MgO (space group Fm-3m), B on Mg's site next to a vacancy of Mg, charge -1, atom: Mg with 6 O at 2.02 to 2.53 Å, 3.9 Å from the defect
functional: HSE06 ΔSCF on r²SCAN geometries
remark: such values missed their lab check, which had only other elements; the frozen core may make Mg's shifts 10 to 20% too large
Mg 2p core-level shift (CLS) referenced to the ideal bulk crystal: 0.20 eV

H interstitial in 1:1:1 (In:Ga:Mg) amorphous In-Ga-Mg oxide, 154-atom model no. 5
functional: HSE06 (relaxed in HSE06)
remark: a learned potential made the glass; not checked against measurements; the RPA puts such levels lower in energy
E_CBM − ε(+1/-1) for the lowest-energy site at each q (hydride only at q = -1): -0.79 eV
trap depth below E_C of the (+1/-1) level, with the energetically preferred site taken for each charge: -0.43 eV